First-principles data

| Crystal | Symmetry | Functional | Average nearest-neighbor distance for germanium atoms [angstrom] |
|---|---|---|---|
| SnGe6C | No. 8 | DFT-r2SCAN | 2.247 |